rhombohedral Y2SCl2 (space group R-3m) by PBEsol with the coupling to phonons => Sommerfeld coefficient γ 6.13 mJ/(mol K²)
Li2EuGeSe4 (space group I-42m) by r²SCAN => formation energy -1.28 eV/atom